Computed values

Within transition-state theory on optB88-vdW//r2SCAN+rVV10, the reaction SiMe(NMe2)3 → SiMe(NMe2)2* + NMe2* (SiMe(NMe2)3 = tris(dimethylamino)(methyl)silane) on bare Mo(110) (1.12 nm² cell, gas at 10 Pa) (remark: r2SCAN+rVV10 missed its lab check on sticking probabilities; the saddle may be that of another motion) is found to have a lg(r_net / s⁻¹) per site, competing pathways excluded, T = 150 °C of 4.3, a lg(r_net / s⁻¹) per site, competing pathways excluded, T = 250 °C of 4.2, a lg(r_net / s⁻¹) per site, competing pathways excluded, T = 350 °C of 4.2 and a lg(r_net / s⁻¹) per site, competing pathways excluded, T = 450 °C of 4.0.